Calculated properties

At the r2SCAN+rVV10 with HSE06 band edges level, P2<sub>1</sub>/c La<sub>2</sub>SiO<sub>5</sub>(100)/I4/mmm K<sub>2</sub>HgO<sub>2</sub>(101), coincidence cell 3 shows a valence-band offset (film minus the substrate) of -0.178 eV and a conduction-band offset (film minus the substrate) of 2.78 eV. According to r2SCAN+rVV10 with HSE06 band edges, P2<sub>1</sub>/c Mg<sub>3</sub>P<sub>2</sub>O<sub>8</sub>(011)/P2<sub>1</sub> HfZrO<sub>4</sub>(10-2) [ferroelectric hafnia (210)] has a valence-band offset (film minus the substrate) of -1.73 eV and a conduction-band offset (film minus the substrate) of -0.210 eV. At the r2SCAN+rVV10 with HSE06 band edges level, R-3 CaPdF6(01-12) on Pm-3m SrTiO3(110) shows a valence-band offset (film minus the substrate) of -2.65 eV and a conduction-band offset (film minus the substrate) of -1.55 eV. At the r2SCAN+rVV10 with HSE06 band edges level, P-3m1 Ge<sub>2</sub>Sb<sub>2</sub>Te<sub>5</sub>(0001)/F-43m CdSe(111)A shows a valence-band offset (film minus the substrate) of 0.400 eV and a conduction-band offset (film minus the substrate) of -0.658 eV. At the r2SCAN+rVV10 with HSE06 band edges level, Pn-3m Cu<sub>2</sub>O(110)/Imma Zn<sub>2</sub>SnO<sub>4</sub>(010) [spinel (110)] shows a valence-band offset (film minus the substrate) of 1.14 eV and a conduction-band offset (film minus the substrate) of 0.271 eV. According to r2SCAN+rVV10 with HSE06 band edges, P-3m1 Ge<sub>2</sub>As<sub>2</sub>Te<sub>5</sub>(0001)/Fm-3m SrO(100) has a valence-band offset (film minus the substrate) of 0.714 eV and a conduction-band offset (film minus the substrate) of -3.61 eV. At the r2SCAN+rVV10 with HSE06 band edges level, Fm-3m K2Se(111) on Fd-3m Si(100), fit 2 shows a valence-band offset (film minus the substrate) of -1.62 eV and a conduction-band offset (film minus the substrate) of 0.222 eV. At the r2SCAN+rVV10 with HSE06 band edges level, R-3m NiCl<sub>2</sub>(0001)/Pm-3m BaSnO<sub>3</sub>(100) shows a valence-band offset (film minus the substrate) of -1.61 eV and a conduction-band offset (film minus the substrate) of 0.0433 eV. At the r2SCAN+rVV10 with HSE06 band edges level, P4<sub>2</sub>/mnm FeF<sub>2</sub>(001)/P-4m2 CdZnTe<sub>2</sub>(001) [zincblende (100)] shows a valence-band offset (film minus the substrate) of -0.633 eV and a conduction-band offset (film minus the substrate) of 1.55 eV. According to r2SCAN+rVV10 with HSE06 band edges, Fm-3m BaO(100) on P4/mmm K2PdCl4(111) has a valence-band offset (film minus the substrate) of 1.76 eV and a conduction-band offset (film minus the substrate) of 1.94 eV. According to r2SCAN+rVV10 with HSE06 band edges, P4/nmm BiOF(001)/P-3m1 MgO<sub>2</sub>H<sub>2</sub>(0001) has a valence-band offset (film minus the substrate) of -1.27 eV and a conduction-band offset (film minus the substrate) of -3.61 eV. According to r2SCAN+rVV10 with HSE06 band edges, Pnnm FeP<sub>2</sub>(010)/C2/m Ga<sub>2</sub>O<sub>3</sub>(100) has a valence-band offset (film minus the substrate) of 2.69 eV and a conduction-band offset (film minus the substrate) of 0.132 eV. According to r2SCAN+rVV10 with HSE06 band edges, P6<sub>3</sub>/m Si<sub>3</sub>N<sub>4</sub>(10-10)/R-3m RbLaO<sub>2</sub>(10-14), coincidence cell 2 has a valence-band offset (film minus the substrate) of 0.998 eV and a conduction-band offset (film minus the substrate) of 2.04 eV. According to r2SCAN+rVV10 with HSE06 band edges, P-4m2 HgCdTe<sub>2</sub>(100) [zincblende (110)]/P3<sub>1</sub>21 BaZnO<sub>2</sub>(10-10) has a valence-band offset (film minus the substrate) of 1.61 eV and a conduction-band offset (film minus the substrate) of -1.94 eV. According to r2SCAN+rVV10 with HSE06 band edges, R-3m CdCN<sub>2</sub>(01-12)/P4<sub>2</sub>/mnm TiO<sub>2</sub>(101), coincidence cell 2 has a valence-band offset (film minus the substrate) of 0.896 eV and a conduction-band offset (film minus the substrate) of 1.12 eV. At the r2SCAN+rVV10 with HSE06 band edges level, C2/m Al<sub>2</sub>O<sub>3</sub>(100)/Fm-3m NaBr(100) shows a valence-band offset (film minus the substrate) of -0.793 eV and a conduction-band offset (film minus the substrate) of 0.507 eV. According to r2SCAN+rVV10 with HSE06 band edges, R-3m Sb2Te3(0001) on P63/mmc K3As(0001) has a valence-band offset (film minus the substrate) of -0.170 eV and a conduction-band offset (film minus the substrate) of -0.687 eV. At the r2SCAN+rVV10 with HSE06 band edges level, P-4m2 Ga<sub>2</sub>AsP(100) [zincblende (110)]/Fd-3m Ge(100), coincidence cell 3 shows a valence-band offset (film minus the substrate) of -0.839 eV and a conduction-band offset (film minus the substrate) of 0.250 eV. According to r2SCAN+rVV10 with HSE06 band edges, Pm-3m SrMnO<sub>3</sub>(111)/R-3c Al<sub>2</sub>O<sub>3</sub>(01-12) has a valence-band offset (film minus the substrate) of 1.28 eV and a conduction-band offset (film minus the substrate) of -4.96 eV. According to r2SCAN+rVV10 with HSE06 band edges, P4<sub>2</sub>/mnm GeO<sub>2</sub>(100)/Fm-3m BaO(100) has a valence-band offset (film minus the substrate) of -3.32 eV and a conduction-band offset (film minus the substrate) of -2.80 eV. At the r2SCAN+rVV10 with HSE06 band edges level, P-3m1 Ho2O2Se(01-11) on P-3m1 SrMg2Sb2(10-11) (remark: 4f levels left out) shows a valence-band offset (film minus the substrate) of -1.32 eV and a conduction-band offset (film minus the substrate) of 0.347 eV. According to r2SCAN+rVV10 with HSE06 band edges, P4/nmm LiOH(001)/P4/nmm BiOCl(001) has a valence-band offset (film minus the substrate) of 2.16 eV and a conduction-band offset (film minus the substrate) of 4.99 eV. At the r2SCAN+rVV10 with HSE06 band edges level, P4<sub>2</sub>/mnm NiF<sub>2</sub>(100)/Pbcn AlTaO<sub>4</sub>(010) shows a valence-band offset (film minus the substrate) of -0.923 eV and a conduction-band offset (film minus the substrate) of 0.0827 eV. According to r2SCAN+rVV10 with HSE06 band edges, F-43m BN(110)/P4<sub>2</sub>/nmc Zn<sub>3</sub>P<sub>2</sub>(100), coincidence cell 2 has a valence-band offset (film minus the substrate) of -2.49 eV and a conduction-band offset (film minus the substrate) of 2.13 eV. According to r2SCAN+rVV10 with HSE06 band edges, Fm-3m Na<sub>2</sub>O(111)/I4<sub>1</sub>/a CaMoO<sub>4</sub>(101), coincidence cell 2 has a valence-band offset (film minus the substrate) of 2.65 eV and a conduction-band offset (film minus the substrate) of 1.42 eV. At the r2SCAN+rVV10 with HSE06 band edges level, R-3 ZnPtF<sub>6</sub>(01-12)/F-43m CdSe(110) shows a valence-band offset (film minus the substrate) of -1.60 eV and a conduction-band offset (film minus the substrate) of 1.28 eV. According to r2SCAN+rVV10 with HSE06 band edges, Cmc21 K2Se3(110) on P-3m1 AgScSe2(10-10) has a valence-band offset (film minus the substrate) of -0.877 eV and a conduction-band offset (film minus the substrate) of -0.744 eV. According to r2SCAN+rVV10 with HSE06 band edges, F-43m BN(110)/Pnma GeS(001), coincidence cell 3 has a valence-band offset (film minus the substrate) of -2.12 eV and a conduction-band offset (film minus the substrate) of 1.98 eV. At the r2SCAN+rVV10 with HSE06 band edges level, Fm-3m K<sub>2</sub>S(111)/Pnnm FeAs<sub>2</sub>(010) shows a valence-band offset (film minus the substrate) of 0.365 eV and a conduction-band offset (film minus the substrate) of 2.40 eV. At the r2SCAN+rVV10 with HSE06 band edges level, Pnna BiTaO<sub>4</sub>(010)/F-43m BeSe(110) shows a valence-band offset (film minus the substrate) of 0.0414 eV and a conduction-band offset (film minus the substrate) of 0.919 eV. According to r2SCAN+rVV10 with HSE06 band edges, Pnma BiCuS2(001) on P2/c InTaO4(11-1) has a valence-band offset (film minus the substrate) of 2.34 eV and a conduction-band offset (film minus the substrate) of -1.82 eV. According to r2SCAN+rVV10 with HSE06 band edges, Fm-3m KCl(100)/I-4 BAsO<sub>4</sub>(100) has a valence-band offset (film minus the substrate) of 3.96 eV and a conduction-band offset (film minus the substrate) of 3.81 eV.